DFT results

According to r2SCAN, O vacancy with added F near the amorphous ZrO2/amorphous Al2O3 interface (0.1 Å from interface 1 on the amorphous Al2O3 side) (remark: one site in one model; the defect moves or rebonds away from this site; not checked against measurements) has a binding energy (positive if bound) relative to a free F atom (Fermi level at the CBM of amorphous ZrO2) of 6.32 eV. At the r2SCAN level, an O vacancy with added F near the interface of SiO2 on the polar faces of 4H-SiC (model 3) (0.8 Å into the amorphous SiO2 from interface 1, the Si face, (0001), of 4H-SiC against SiO2) (remark: one site in one model; its depth differs with its charge; not checked against measurements) shows a binding energy (positive if bound) relative to a free F atom (charge +1 before and after) of 6.97 eV and a binding energy (positive if bound) relative to a free F atom (Fermi level at the VBM of 4H-SiC) of 5.58 eV. At the HISS level, O vacancy with added F near the amorphous La2O3/amorphous SiO2 interface (3.1 Å from interface 1 on the amorphous La2O3 side) (remark: one site in one model; not checked against measurements) shows a binding energy (positive if bound) relative to a free F atom (charge +1 before and after) of 7.16 eV, a binding energy (positive if bound) relative to a free F atom (charge 0 before and after) of 7.16 eV, a binding energy (positive if bound) relative to a free F atom (charge -1 before and after) of 7.14 eV and a binding energy (positive if bound) relative to a free F atom (Fermi level at the CBM of amorphous La2O3) of 7.14 eV. According to r2SCAN, the oxygen vacancy with an added fluorine atom near the interface of orthorhombic Hf0.5Zr0.5O2(100) deposited on amorphous Al2O3 (0.0 Å from interface 1 on the amorphous Al2O3 side) (remark: one site in one model; a lower structure may be missing; not checked against measurements) has a binding energy (positive if bound) relative to a free F atom (Fermi level at the VBM of orthorhombic Hf0.5Zr0.5O2) of 3.47 eV and a binding energy (positive if bound) relative to a free F atom (Fermi level at mid-gap of orthorhombic Hf0.5Zr0.5O2) of 5.69 eV. According to HISS, O vacancy with added F near the amorphous HfO2/amorphous SiO2 interface (2.7 Å from interface 1 on the amorphous HfO2 side) (remark: one site in one model; not checked against measurements) has a binding energy (positive if bound) relative to a free F atom (charge +1 before and after) of 6.81 eV and a binding energy (positive if bound) relative to a free F atom (charge 0 before and after) of 6.35 eV. At the r2SCAN level, an O vacancy with added F near the interface of Al2O3 on 4H-SiC(0001) (0.8 Å into the amorphous Al2O3 from interface 1, the Si face, (0001), of 4H-SiC against Al2O3) (remark: one site in one model; includes a wider rearrangement of the stack; not checked against measurements) shows a binding energy (positive if bound) relative to a free F atom (charge 0 before and after) of 4.43 eV, a binding energy (positive if bound) relative to a free F atom (Fermi level at mid-gap of 4H-SiC) of 6.30 eV and a binding energy (positive if bound) relative to a free F atom (Fermi level at the CBM of 4H-SiC) of 5.03 eV. According to HSE06, an interfacial N dangling bond backed by three Al, with F added, in Al2O3/Al0.25Ga0.75N(0001) (depth 1.3 Å in the Al0.25Ga0.75N, N-polar (000-1) face against Al2O3, interface 2) (remark: one site in one model; the site was built around H, so may be tight; a lower structure may be missing; the passivant doesn't stay bonded at the defect; the defect moves or rebonds away from this site; not checked against measurements) has a binding energy (positive if bound) relative to a free F atom (charge -1 before and after) of 2.35 eV, a binding energy (positive if bound) relative to a free F atom (Fermi level at mid-gap of Al0.25Ga0.75N) of 2.35 eV and a binding energy (positive if bound) relative to a free F atom (Fermi level at the CBM of Al0.25Ga0.75N) of 4.09 eV. According to HISS, a near-interface V_O–F complex for a-Al2O3 on SnO(001) (located in SnO, interface 1 at a distance of 2.7 Å) (remark: one site in one model; includes a wider rearrangement of the stack; not checked against measurements) has a binding energy (positive if bound) relative to a free F atom (charge +1 before and after) of 4.22 eV. At the HISS level, a Ga dangling bond (backed by two As and one O) with added F near the interface of Al2O3 on Ga-terminated GaAs(001) (0.5 Å inside GaAs from interface 2, where its bottom cation-terminated (001) surface meets Al2O3) (remark: one site in one model; the site was built around H, so may be tight; a lower structure may be missing; not checked against measurements) shows a binding energy (positive if bound) relative to a free F atom (charge 0 before and after) of 5.61 eV, a binding energy (positive if bound) relative to a free F atom (Fermi level at the VBM of GaAs) of 4.56 eV, a binding energy (positive if bound) relative to a free F atom (Fermi level at mid-gap of GaAs) of 5.37 eV and a binding energy (positive if bound) relative to a free F atom (Fermi level at the CBM of GaAs) of 5.33 eV. At the HSE06 level, the F-decorated V_N near the interface between SiO2 and GaN(1-100) (located in GaN, interface 1 at a distance of 0.5 Å) (remark: one site in one model; includes a wider rearrangement of the stack; not checked against measurements) shows a binding energy (positive if bound) relative to a free F atom (charge +2 before and after) of 4.42 eV and a binding energy (positive if bound) relative to a free F atom (charge +1 before and after) of 3.88 eV. According to r2SCAN, the oxygen vacancy with an added fluorine atom near the interface of orthorhombic Hf0.5Zr0.5O2(100) deposited on amorphous SiO2 (0.3 Å deep in the o-phase Hf0.5Zr0.5O2, relative to interface 2) (remark: one site in one model; the defect moves or rebonds away from this site; includes a wider rearrangement of the stack; not checked against measurements) has a binding energy (positive if bound) relative to a free F atom (charge +1 before and after) of 6.33 eV, a binding energy (positive if bound) relative to a free F atom (Fermi level at the VBM of orthorhombic Hf0.5Zr0.5O2) of 2.67 eV, a binding energy (positive if bound) relative to a free F atom (Fermi level at mid-gap of orthorhombic Hf0.5Zr0.5O2) of 4.89 eV and a binding energy (positive if bound) relative to a free F atom (Fermi level at the CBM of orthorhombic Hf0.5Zr0.5O2) of 4.30 eV. According to HISS, the V_PF complex close to the Al2O3/InP(001) (In-terminated) interface (interface 1 (cation-terminated upper (001) face of InP under Al2O3), 2.0 Å into InP) (remark: one site in one model; not checked against measurements) has a binding energy (positive if bound) relative to a free F atom (charge +2 before and after) of 5.65 eV and a binding energy (positive if bound) relative to a free F atom (Fermi level at the VBM of InP) of 4.92 eV. At the HISS level, the Ge dangling bond backed by Si_2Ge, with added F, in the interface region of SiO2 on a strain-relaxed Si0.5Ge0.5(001) substrate (located in Si0.5Ge0.5, interface 1 at a distance of 1.4 Å) (remark: one site in one model; the site was built around H, so may be tight; a lower structure may be missing; not checked against measurements) shows a binding energy (positive if bound) relative to a free F atom (charge 0 before and after) of 4.62 eV, a binding energy (positive if bound) relative to a free F atom (Fermi level at the VBM of Si0.5Ge0.5) of 4.49 eV, a binding energy (positive if bound) relative to a free F atom (Fermi level at mid-gap of Si0.5Ge0.5) of 4.62 eV and a binding energy (positive if bound) relative to a free F atom (Fermi level at the CBM of Si0.5Ge0.5) of 4.33 eV. At the HISS level, an interfacial N dangling bond backed by two Si and one Ga, with F added, in Si3N4 on the polar faces of GaN (1.1 Å into amorphous Si3N4 from interface 1 (Ga face, (0001), of GaN)) (remark: one site in one model; the site was built around H, so may be tight; a lower structure may be missing; the passivant doesn't stay bonded at the defect; the defect moves or rebonds away from this site; not checked against measurements) shows a binding energy (positive if bound) relative to a free F atom (charge -1 before and after) of 2.14 eV, a binding energy (positive if bound) relative to a free F atom (Fermi level at mid-gap of GaN) of 2.14 eV and a binding energy (positive if bound) relative to a free F atom (Fermi level at the CBM of GaN) of 3.94 eV. According to r2SCAN, a V_O–F complex near the Ge(001)/Al2O3 interface (a-Al2O3 region, 0.4 Å from interface 1 (top face of Ge(001) facing Al2O3)) (remark: one site in one model; includes a wider rearrangement of the stack; the carrier is trapped on other atoms nearby; its rebonding leaves an atom further out short of a bond; its depth differs with its charge; not checked against measurements) has a binding energy (positive if bound) relative to a free F atom (charge -1 before and after) of 5.18 eV. At the r2SCAN level, N_O + F near the interface of amorphous HfO2 on amorphous In2O3 (5.5 Å from interface 1 on the amorphous In2O3 side) (remark: one site in one model; includes a wider rearrangement of the stack; an unsure charge correction; not checked against measurements) shows a binding energy (positive if bound) relative to a free F atom (charge +4 before and after) of 4.20 eV.